According to TASK, O_i near the a-Al₂O₃/a-InGa₃Zn₂O₈ interface (1.9 Å into the amorphous InGa3Zn2O8 from interface 1, bonded to 2 Ga + 1 Zn at charge +1, bonded to 1 Ga + 1 In + 1 Zn at charge -2) (remark: one site in one model; a metastable level in HSE06; the defect moves or rebonds away from this site; its depth differs with its charge; the same calculation in HSE06 missed its lab check) has a transition level above valence band of amorphous InGa3Zn2O8 (0/-1) of 1.53 eV.
According to HSE06, nitrogen on the oxygen site near the interface of a-HfO₂ on a-InGa₃Zn₂O₈ (d = 5.5 Å from interface 1 into a-HfO₂, local coordination 4 × Hf) (remark: one site in one model; a metastable level; this method missed its lab check) has a transition level above valence band of amorphous InGa3Zn2O8 (0/-1) of 2.46 eV, a transition level below conduction band of amorphous InGa3Zn2O8 (0/-1) of 0.40 eV, a transition level above valence band of amorphous HfO2 (0/-1) of 1.94 eV and a transition level below conduction band of amorphous HfO2 (0/-1) of 3.61 eV.